At the r²SCAN+rVV10 level, GaSr4Zn (P4/mmm) shows a permittivity at 633 nm (ε1) of -8.8 and a permittivity at 633 nm (ε2) of 8.8. At the r²SCAN level, YZn5 (P6/mmm) shows a permittivity at 633 nm (ε1) of 4.9 and a permittivity at 633 nm (ε2) of 24. According to r²SCAN, Sc6Ni5Ge (Cmmm) has a permittivity at 633 nm (ε1) of 2.5 and a permittivity at 633 nm (ε2) of 8.5. At the r²SCAN level, Ag5Ga2In2 (C2/m) shows a permittivity at 633 nm (ε1) of -17 and a permittivity at 633 nm (ε2) of 23. At the r²SCAN level, B2LaN2Rh2Y (P4mm) shows a permittivity at 633 nm (ε1) of 9.1 and a permittivity at 633 nm (ε2) of 12. According to r²SCAN, As3Ca2GeIr4 (P-4m2) has a permittivity at 633 nm (ε1) of -2.0 and a permittivity at 633 nm (ε2) of 15. According to r²SCAN, Sr3Ni4Ge4 (I-43m) has a permittivity at 633 nm (ε1) of -4.6 and a permittivity at 633 nm (ε2) of 17. According to r²SCAN, ordered YMg0.75Zn0.25 (P4/mmm) has a permittivity at 633 nm (ε1) of -2.5 and a permittivity at 633 nm (ε2) of 17. According to r²SCAN, Bi2Pt3Te2 (C2/m) has a permittivity at 633 nm (ε1) of -7.6 and a permittivity at 633 nm (ε2) of 22. According to r²SCAN, CuInSc (P-62m) has a permittivity at 633 nm (ε1) of -0.81 and a permittivity at 633 nm (ε2) of 22. According to r²SCAN, As2Cu2LiY (P-3m1) has a permittivity at 633 nm (ε1) of 8.6 and a permittivity at 633 nm (ε2) of 16. At the r²SCAN+rVV10 level, AuTeY2 (Cmcm) shows a permittivity at 633 nm (ε1) of -0.36 and a permittivity at 633 nm (ε2) of 9.6.